Within PET-MAD-S 1.6 (machine-learned potential), As substituting for Se (site 2 of 4) in TiMo3Se8 (P-6m2) (1 in 24) (remark: doubtful: it includes the strain energy of another functional's geometry) is found to have a substitution energy of 1.1 eV. Within r2SCAN, the (100) surface plane of CsCuBr3 (I4/mmm) (d_slab = 14.6 Å) is found to have a surface energy of 0.1 J/m². The (110) surface plane of ordered YGa0.2Al0.8 (P4/mmm) (d_slab = 10.1 Å) was studied in HSE06 (remark: doubtful: it includes the strain energy of another functional's geometry), where its surface energy equals 1.1 J/m². MnAl (Pmma) was studied in HSE06, where its net moment equals 1.6 μB per atom. Within HSE06, Co substituting for Pt (site 2 of 4) in Ca2HfPt7P3 (F222) (1 out of 14) is found to have a density of states within about 0.4 eV of the Fermi level of 0.283 states/eV per atom. Within HSE06, S substituting for Te (next to 1 Be) in BeCd4Te5 (Cm) (1 in 15) is found to have a calculated widest gap near the Fermi level of 1.692 eV and a calculated gap between filled and empty levels of 1.692 eV. Within LDA, a neutral Al-site vacancy (site 2 of 2) in CaAg6Al6 (C2/m) (vs. pure elements, 26 atoms/cell) (remark: doubtful: it includes the strain energy of another functional's geometry) is found to have a defect formation energy of 0.8 eV. Within SevenNet-0 (machine-learned potential), Sr4CdCuP2As2 (Cm) is found to have a shear modulus (Hill average) of 18.55 GPa, a Young's modulus (Hill average) of 48.43 GPa, a highest zone-centre vibration of the computed cell of 250.9 cm⁻¹, an energy of mixing from Sr2CuPAs and Sr2CdPAs in the Cmc21 structure of -0.325 meV/atom, a Poisson's ratio (Hill average) of 0.305 and a longitudinal speed of sound in a polycrystal of 3.876 km/s.